First-principles data

formula  symmetry  system  functional  remark  result
GaN in the wurtzite structure  -  (0001) film with ε_xx = ε_yy = -2% in the film plane, single domain  DFT-LDA  not checked against measurements  e33 piezoelectric coefficient 0.62 C m⁻²; e31 piezoelectric coefficient -0.66 C m⁻²; e15 piezoelectric coefficient -0.43 C m⁻²; thin-film piezoelectric stress constant e31,f (clamped) -0.81 C m⁻²
Si(100) 2×1 with both atoms of every dimer bearing one H  -  etch step (*O)(*Si)(*SiH)SiH + HCl(g) → (*O)(*Si)SiHCl + *SiH2 (HCl breaking the Si-Si dimer bond; O inserted in one of its back bonds), lateral cell area of 1.18 nm²  rev-vdW-DF2//r2SCAN+rVV10  not checked against measurements  adsorption energy before reaction (negative if bound) -0.30 eV; energy change from the separated reactants to the product -1.18 eV
VN(111)/Pca2_1-Hf0.5Zr0.5O2(111)/VN(111) junction in short circuit with V termination of both electrodes  -  6 cation planes thick, ordered alloy, rock-salt VN strained to fit the film, abrupt single-domain model, polarization counted from cubic fluorite, at the interface that the polarization points away from  r2SCAN+rVV10  not checked against measurements; the electrode is strained by up to 6.9%; an electrode reconstructed  number of contacts from film Zr to electrode V, normalized by interface area 19.9 per nm²; minimum distance between Zr in the film and V in the electrode 2.81 Å; avg. contact length, film Zr to electrode V 3.35 Å
polar orthorhombic (Pca21) Hf0.5Zr0.5O2 with Al on 12.5% of the cation sites, Ti on 6.25% of the cation sites and compensating vacancies on 3.12% of the O sites  -  stress-free, one quasi-random Hf13Zr13Al4Ti2O62 cell, uniform polarization reversal through the tetragonal structure  r2SCAN+rVV10  not checked against measurements; a more distorted form of the stress-free polar phase is lower; the tetragonal structure is distorted; the reversed state isn't stable  barrier toward the tetragonal phase 22.5 meV per formula unit
the reaction N2* → 2 N* on Ir(211) precovered with 11.0 F per nm²  -  1.09 nm² cell  RPBE//rev-vdW-DF2  the barrier may be too high, as the path starts above the reactants' lowest state; the layer rearranges into a higher form than its reference, and a lower one may exist  energy of the activated complex relative to the reactant in the gas phase 3.25 eV; change in transition-state energy from the clean surface, with both energies relative to the gas 1.86 eV
ZnS  P6_3mc  slip by 1/3[2-1-10] on (0001), shuffle set  LDA on r2SCAN geometries  not checked against measurements  unstable stacking energy, atoms relaxed only perpendicular to the fault plane 989 mJ/m²
gaseous Sb(OEt)2  -  name: diethoxoantimony  ωB97M-V without VV10//ωB97X-D3(BJ)  not checked against measurements  average static electronic dipole polarizability 15.0 Å^3
Si3N4 on the polar planes of GaN  -  N atom (bonded to 4 Ga at 1.94 to 1.97 Å; 5.9 Å into the GaN from the interface at the N face (000-1) of GaN) in a stack  HSE06 ΔSCF  atoms' shifts narrowly missed their lab check; one small model of the interface  N 1s BE shift (reference: mean peak position inside the GaN) 0.01 eV
the reaction CH3CCHCCH* → CH3CCHC* + CH* on Ni/Si-terminated NiSi(111)  -  -  r2SCAN+rVV10//rev-vdW-DF2  not checked against measurements  Δ_rE for separately adsorbed species 0.28 eV
electron-induced dipolar dissociation of gaseous TiOF2 into O⁻ and TiF2⁺  -  -  B2GP-PLYP-D3(BJ)//ωB97X-D3(BJ)  not checked against measurements  thermodynamic threshold (T = 0 K) 13.45 eV
bare Cu(111)  -  O atom (in O2S; bonded to S, and to Cu of the surface; one of 2 alike) of reacted SO2Cl2 (split into O2S (on Cu) and 2 × Cl (on Cu)), coverage 1.14 per nm²  RPBE ΔSCF on r2SCAN+rVV10 geometries  not checked against measurements; other products may be lower  O 1s core-electron binding energy shift (ΔCEBE) relative to O bound to S in an isolated SO2Cl2 molecule once the adsorbate-free substrate's work function is added -3.99 eV
interstitial O in amorphous In-Ga-Zn oxide (In:Ga:Zn = 1:3:6)  -  -  HISS  a learned potential made the glass; not checked against measurements, and a related check on crystals missed  standard deviation of the (0/-2) charge transition level over sites 0.12 eV; width (standard deviation) of the distribution over sites of VBM-referenced (0/-2) transition levels 0.22 eV
amorphous Ta2O5  -  reaction Ta-O + H2 → Ta-H + H-O of one molecule with one Ta-O bond, at one 1.92 Å bond picked for a low transition state, with the attacked Ta bonded to 5 O, and the leaving O to 2 Ta at an angle of 132° to the bond  r2SCAN+rVV10  barely checked against measurements; a learned potential made the glass; probably about 0.2 eV too low, to judge by coupled cluster on molecules; the search is unsure in glasses with a metal; reducing the cations instead may be far more favourable; the attacked bond doesn't fully break  E_TS (vs. free gas + empty glass) 1.01 eV; energy barrier relative to the most stable pre-reaction complex at the bond 0.89 eV
wurtzite AlN with Sc on 41.7% of the cation sites  -  (0001) film at -3% biaxial strain, one quasi-random Al28Sc20N48 cell, uniform polarization reversal through the layered hexagonal structure  HSE06 on r2SCAN+rVV10 geometries  -  calculated energy gap (at the transition state) 2.37 eV
Ni2Si  Pnma  W-for-Ni substitution (W_Ni), Ni 4c site with nearest-neighbor Si at 2.32 Å  RPBE + defect scattering theory  not checked against measurements  Tr(Δρ_0)/(3c) (c → 0) 34.5 μΩ cm per at.%
α-quartz SiO2  P3_221  C–F complex (C_Si–F_O), lowest-energy structure taken separately for each charge  hybrid DFT (HSE06)  not checked against measurements  algebraically smallest eigenvalue of P_ij, the elastic dipole tensor, in the +1 charge state with E_F at the valence-band edge (positive if the crystal expands) -7.9 eV; middle principal elastic dipole moment at charge +1, Fermi level at VBM (sign convention: positive expands the crystal) -6.4 eV; highest principal component of the elastic dipole tensor, P_max (charge state +1, Fermi level at the valence band maximum, positive for expansion of the host) 1.8 eV
the reaction SiH3OH* → SiH3* + OH* on Ru(0001)  -  -  optB88-vdW//rev-vdW-DF2  the same calculation in rev-vdW-DF2 missed its lab check; it probably has a faster way to split; only an estimate, as no saddle converged; a reactant or product has no intact minimum  energy of the activated complex relative to the reactant in the gas phase -1.53 eV
gas-phase protolysis Rh(cod)Cp + CH3OH → Rh(CH3O)(cod) + CpH  -  cod: 1,5-cyclooctadiene  transition-state theory with Eckart tunneling on r2SCAN-D4//ωB97X-D3(BJ)  the same calculation in ωB97M-V missed its lab check on rates  log10 of the bimolecular rate constant in cm³/(molecule·s) at 100 °C (high-pressure limit) -29.3; log10 of the bimolecular rate constant in cm³/(molecule·s) at 200 °C (high-pressure limit) -25.1; log10 of the bimolecular rate constant in cm³/(molecule·s) at 300 °C (high-pressure limit) -22.9; log10 of the bimolecular rate constant in cm³/(molecule·s) at 400 °C (high-pressure limit) -21.6
Ag in place of one Ta atom 1.3 Å below the Al-terminated Al3Ta(110) surface  -  Ag relaxes off the site  rev-vdW-DF2  this method missed its lab check on pure metals  E_sub (Ag replacing Ta, solid Ag and Ta as references) 1.17 eV; solute segregation energy (zero at the corresponding site 4.0 Å deep, negative where this site is more stable) -0.41 eV
bare W(110)  -  reaction Ru(EtCp)2 → C14H17Ru* + H* (by C-H scission; Ru(EtCp)2 = bis(ethylcyclopentadienyl)ruthenium) at a full inhibitor layer of butylphosphonic acid (bound by BuPO3H2 → PC4H10O3* + ½ H2; 5.4 per nm²), 1.48 nm² cell  optB88-vdW//r2SCAN+rVV10  not checked against measurements; a structure isn't fully relaxed; from a constrained structure, not a true saddle; the inhibitors move aside, over an unknown barrier  energy of the transition state with respect to the separated reactants 5.83 eV; activation barrier relative to the adsorbed state 6.59 eV; transition-state energy difference between the inhibited and uninhibited surfaces (inhibited − uninhibited, each at its best site) 8.95 eV
bare Mo(110)  -  ordered monolayer of the carboxylic acid C12H24O3 (R-COOH → RCOO* + ½ H2, R = 11-hydroxyundecyl)  optB88-vdW on rev-vdW-DF2 geometries  this kind of calculation missed its lab check; at one density or more, a carboxylate has bent over, and binds through its carbon too  coverage Γ of lowest E per molecule (tested at 3.58, 4.09 and 4.77) 3.58 molecules/nm²
wurtzite AlN  P63mc  interstitial Si, charge +4, no free-carrier scattering, 1e20 defects/cm³, averaged over directions  r2SCAN + T-matrix and Boltzmann transport  this method missed its lab check on dopants that give free carriers; the defect's scattering is probably a little low; rough, as an atom is too loosely held to be harmonic  κ_L (300 K, boundary MFP 20 nm) 22.9 W m⁻¹ K⁻¹; κ_L (300 K, boundary MFP 100 nm) 41.8 W m⁻¹ K⁻¹; κ_L (300 K, boundary MFP 1000 nm) 67.3 W m⁻¹ K⁻¹
amorphous InGaZnO4 with 6.9 OH per nm²  -  reaction O-H* + Ru(tmm)(CO)3 → O-Ru(CO)3(tmm·H)* (Ru(tmm)(CO)3 = tricarbonyl(trimethylenemethane)ruthenium), 1.16 nm² cell, gas at 10 Pa  transition-state theory on rev-vdW-DF2//r2SCAN+rVV10  this method missed its lab check on sticking probabilities; a lower path may exist; one patch of a glass that a learned potential made; the saddle may be that of another motion; the slab has a lower form  Arrhenius activation energy at 250 °C, relative to the adsorbed state 1.08 eV; log10(k/s⁻¹) from the adsorbed state at 250 °C 2.1; log10 of the reverse rate constant in s⁻¹ at 250 °C 4.1; log10(forward TOF / s⁻¹) at 250 °C, without the back reaction -5.1
Ga-Zn-O in the amorphous phase (Ga:Zn at. ratio 2:1)  -  Zn atom (neighbours O at 1.92, 1.96, 1.97 and 1.99 Å; H at 1.77 Å; nearest metal Ga at 2.91 Å; 1.77 Å from the defect) at an O vacancy holding two H (charge +1; as two H on metals; the missing O was bonded to 2 Ga and 2 Zn; nearest metals Ga at 2.2 Å, Zn at 2.4 Å, Ga at 2.4 Å, Zn at 2.6 Å and Ga at 3.6 Å)  HSE06 on r2SCAN geometries  a learned potential made the glass; this form is never the stable one in HSE06  s-orbital spin population in the atom's PAW sphere -0.008 electrons; p-projected spin density integrated over the atomic PAW sphere 0.004 electrons; l = 2 spin population in the atom's PAW augmentation sphere 0.060 electrons
gaseous AlC6H16NO in the saturated vapor over solid Al2(C4H10NO)2(Me)4 (C4H10NO has SMILES CNCCC[O-])  -  molecular crystal, space group P21/c, 2 formula units per primitive cell  PBE0-D4//rev-vdW-DF2  the same calculation in rev-vdW-DF2 missed its lab check on differences between like compounds; melting and decomposition are ignored; this method overstates metal-organics' vapor pressures, on average over tenfold  mol. frac. at temp. where VP is 1 Torr 0.36
amorphous HfO2 with 6.7 OH per nm²  -  tetrakis(ethylmethylamido)hafnium adsorbed on a full inhibitor layer of acetylacetone (enol) (bound by Hacac + OH* → C5H7O2* + H2O; 3.3 per nm²), 1.19 nm² cell  optB88-vdW//r2SCAN+rVV10  not checked against measurements; crowded by its periodic images; one patch of a glass that a learned potential made  molecular ΔE_ads (negative for binding) -1.08 eV
reaction Mo(N(CH3)2)* + H* → Mo* + HN(CH3)2* on Si-terminated tetragonal MoSi2(112)  -  -  rev-vdW-DF2  the saddle is only one stage's, and another may be higher; DFT didn't follow the whole path  Mo-N separation at the saddle point for the dissociating bond 3.14 Å; TS N···H distance (bond formation) 1.03 Å; magnitude of the imaginary vibrational wavenumber at the saddle point, slab kept rigid 128 1/cm; Q_ads^TS (Bader, net) 0.11 e; ΔE_ZPE‡ for the forward reaction 0.11 eV
In-Zn-O in the amorphous phase (In:Zn at. ratio 1:1)  -  O atom (bonded to 3 In and 1 Zn; 2.79 Å from the defect) at an O vacancy (charge +2; the missing O was bonded to 4 In; nearest metals In at 2.3 Å, In at 2.3 Å, In at 2.3 Å, In at 2.5 Å and In at 3.3 Å)  DFT (r2SCAN)  such values missed their lab check; a learned potential made the glass; the structure isn't a minimum in HSE06; includes a lasting rearrangement of the glass  ¹⁷O NMR quadrupolar coupling parameter C_Q 2.70 MHz; electric-field-gradient (EFG) asymmetry η 0.77
an isolated pair of neutral Rb and Hf atoms  -  lowest electronic state found, classical scattering by the repulsive part of the potential, Hf striking Rb at rest, by laboratory energy  scalar-relativistic r2SCAN  not checked against measurements  nuclear stopping cross-section ε_n at an incident energy of 309 eV 697 eV Å²; nuclear stopping cross-section ε_n at an incident energy of 927 eV 1310 eV Å²; nuclear stopping cross-section ε_n at an incident energy of 3088 eV 2420 eV Å²; nuclear stopping cross-section ε_n at an incident energy of 9265 eV 4040 eV Å²
In in place of one Si atom 2.7 Å below the Si-terminated IrSi(011) surface  -  axes b < a < c  BEEF-vdW on rescaled rev-vdW-DF2 geometries  the same calculation in rev-vdW-DF2 missed its lab check on pure metals; reference state: a whole plane shifted sideways, so it may depend on the slab's size  solute segregation energy (zero at the corresponding site 4.5 Å deep, negative where this site is more stable) -0.25 eV
an isolated pair of neutral Sc and Tc atoms  -  lowest electronic state found, classical scattering by the repulsive part of the potential, Sc striking Tc at rest, by laboratory energy  scalar-relativistic r2SCAN  not checked against measurements  nuclear stopping cross-section ε_n at an incident energy of 146 eV 230 eV Å²; nuclear stopping cross-section ε_n at an incident energy of 438 eV 447 eV Å²; nuclear stopping cross-section ε_n at an incident energy of 1459 eV 832 eV Å²; nuclear stopping cross-section ε_n at an incident energy of 4378 eV 1250 eV Å²
interstitial F in amorphous In-Ga-Zn oxide (In:Ga:Zn = 1:4:1)  -  at a site where it rests at charge -1 as a fluoride ion, with F bonded to Ga at 1.84 Å, Zn at 2.44 Å, Fermi level at the conduction band minimum, against ½F2  DFT (r2SCAN)  a learned potential made the glass; not checked against measurements; one site in one model  E_f (q = -1) -3.88 eV